Simulation summary

crystal	space group	method	remark	result	observed
Cd3BeTe4	P6_3mc	r2SCAN+rVV10	-	bulk modulus B0 46 GPa	-
GdSb12As11Te36	Cm	r2SCAN+rVV10	the magnetic order is undecided	net magnetization 0.12 Bohr magnetons per atom	-
Tl2TeO3	Pban	the study of doping limits (r2SCAN+rVV10, against HSE06's band edges)	-	n-type doping limit below the CBM 0.16 eV	-
Ba5Ru4O15	R-3m	hybrid DFT (HSE06)	-	computed band-gap energy 1.93 eV	-
TlI-type AgCl	-	rev-vdW-DF2	-	density 5.90 g/cm3; E_hull (compound itself excluded from the hull) 21 meV atom⁻¹	AgCl (cerargyrite, Fm-3m): density = 5.55 g/cm³ (298 K)
MnGa3Nb12O35F	P1	DFT (r2SCAN)	the magnetic order is undecided	net magnetization 0.10 Bohr magnetons per atom	-
LiSc2Te4	R-3m	r2SCAN+rVV10	-	G-modulus 14 GPa; modulus of elasticity 36 GPa	-
LaAg35 (20-21)	P-6m2	DFT (r2SCAN)	-	surface energy per unit area 0.91 J m-2	-
Li12UMo5O24	P1	hybrid DFT (HSE06)	-	computed Eg^dir 4.04 eV; density 3.45 g/cm3	-
gamma-CuI	F-43m	DFT (r2SCAN)	-	density 5.79 g/cm3; E_hull (compound itself excluded from the hull) 22 meV atom⁻¹; cohesive energy Ec 2.77 eV per atom	density = 5.67 g/cm³ (cubic, 298 K), cohesive energy = 2.65 eV per atom
YPd	Pnma	DFT (r2SCAN)	-	density 7.29 g/cm3; E_hull (compound itself excluded from the hull) -63 meV atom⁻¹; cohesive energy Ec 5.03 eV per atom; DOS at the Fermi level 0.66 per eV per atom	-
La6As2PF6	P-31m	DFT (r2SCAN)	-	G-modulus 40 GPa; modulus of elasticity 104 GPa	-
Sc5Pd4Pt5ZnSn4	R3m	DFT (r2SCAN)	-	average volume per atom 17.9 Å3/atom	-
Pt8Ge	P-31m	DFT (r2SCAN)	-	average volume per atom 15.2 Å3/atom	-
jadeite (NaAlSi2O6)	C2/c	DFT (r2SCAN)	-	formation energy per atom -3.01 eV per atom	formation enthalpy = -3029.9 kJ/mol, or -3.1403 eV/atom (jadeite, 298 K, calorimetry)
Ag4PbMg13In2Te20	I-4	r2SCANh	-	formation energy per atom -0.81 eV per atom	-
Zr2PbB2	P-6m2	DFT-PBEsol	-	G-modulus 106 GPa; modulus of elasticity 258 GPa	-
NaLiHfZr3N6	P3_112	DFT-PBEsol	-	density 6.65 g/cm3; E_hull (compound itself excluded from the hull) 48 meV atom⁻¹	-
c-Zr3N4	I-43d	hybrid DFT (HSE06)	-	formation energy per atom -1.63 eV per atom	-
K2WMo2O10	P212121	r2SCAN+U+rVV10	-	bulk modulus B0 36 GPa	-
Ca4WSb4O13	P4/m	r2SCAN+rVV10	-	average volume per atom 17.0 Å3/atom	-
InF3	Pnma	r2SCAN+rVV10	-	formation energy per atom -2.77 eV per atom	InF3 (R-3c): formation enthalpy = -1189.9 kJ/mol, or -3.0831 eV/atom (298 K)
Dy2CF2	P-3m1	r2SCAN+rVV10	-	average volume per atom 14.4 Å3/atom	-
KPd2GaSe4	P4/nmm	hybrid DFT (HSE06)	-	computed Eg^dir 1.36 eV; computed Eg (with SOC) 1.05 eV; density 5.61 g/cm3; E_hull (compound itself excluded from the hull) 82 meV atom⁻¹	-